With DFT-r2SCAN, we obtain for CdGeAs2 (space group P-4m2, tetragonal) a heat of formation of -0.08 eV atom⁻¹. Measurements on CdGeAs2 (I-42d) find a formation enthalpy of -64.8 kJ/mol.